LDA run on Li (lithium) in R-3m, No. 166, neutral monovacancy (v_Li), under +2% of biaxial strain in the (111) plane, 36-atom cell, from the pure elements finished: energy of formation = 0.69 eV; vs lab value: Li (bcc, Im-3m): vacancy formation energy 0.48 eV
r²SCAN run on Tl3AsSe2S in Cm, No. 8, neutral S-on-Se antisite (S_Se), 28-atom cell, from the pure elements (remark: doubtful: it includes the strain energy of another functional's geometry) finished: energy of formation = -0.03 eV
r²SCAN run on IrPtPd2Si4 in Pm, No. 6, neutral O interstitial (O_i), 32-atom cell, from the pure elements finished: energy of formation = -1.13 eV
GGA-PBEsol run on Ge4SiC in P3m1, No. 156, neutral missing C atom (v_C), 24-atom cell, from the pure elements (remark: doubtful: it includes the strain energy of another functional's geometry) finished: energy of formation = -1.26 eV